rev-vdW-DF2//r2SCAN+rVV10 predicts that the reaction MoF6 → MoF6* (between the inhibitors) at a full inhibitor layer of pyridine (bound by pyridine → C5H4N* + ½ H2; 4.7 per nm²), less one molecule per cell, on clean (110) facet of W (1.48 nm² supercell) (remark: not checked against measurements; other bonds change too; the inhibitors move aside, over an unknown barrier) has an energy change of reaction from isolated reactants to adsorbed products of -2.48 eV. r2SCAN+rVV10 predicts that Sc- and Nb-codoped o-ZrO2 (Pca2₁), Sc at 12.5% and Nb at 12.5% of the cation sublattice (zero external stress, random alloy modelled by one Zr24Sc4Nb4O64 SQS) (remark: not checked against measurements) has an ε_∞ (mean) of 5.21. PBEsol gives site-exchange disorder in Mo3Si (trimolybdenum silicide) in Pm-3n (chemical long-range order 0.50 on a scale from 0 for random to 1 for ordered) an RMS atomic displacement from lattice sites of 0.11 angstrom and a largest principal strain against the perfect crystal at equal volume (in any cell, uncertain by up to 2 points) of 0.5 %. harmonic transition-state theory on rev-vdW-DF2 predicts that the reaction WBr3* → WBr2* + Br* on Si-terminated tetragonal WSi2(112) (remark: this method missed its lab check on barriers) has a log10 k_f(200 °C) in s⁻¹ of 10.4, a log10 k_f(300 °C) in s⁻¹ of 10.7, a log10 k_f(400 °C) in s⁻¹ of 11.0 and a log10 of the reverse reaction rate per site in s⁻¹ at unit coverages and 300 °C of 8.4. RPBE//rev-vdW-DF2 predicts that CHCHCHCHCCHC(a) → CCHCHCHCCHC(a) + H(a) on the Ru(10-11) facet has an activation energy (E_a) relative to the adsorbed reactant state of 0.25 eV. ωB97M-V/SMD//B3LYP-D4 with 12 explicit outer waters gives [CrO2F4]2− in water (S = 0 state in an octahedral environment) a total IAO charge on the outer water molecules of -0.42 e. r2SCAN+rVV10//rev-vdW-DF2 gives CH3O adsorbed on the (111) facet of NiSi2 with Si as the terminating layer (remark: the same calculation in rev-vdW-DF2 missed its lab check) a formation energy relative to CH4(g), H2O(g) and H2(g) of -0.17 eV. ωB97M-V//ωB97X-D3(BJ) gives gaseous AlF3(NHMe2) (name: (dimethylamine)trifluoroaluminium) an energy change on geometry relaxation after vertical ionization of the neutral (cation breaks into loosely associated fragments) of -2.39 eV.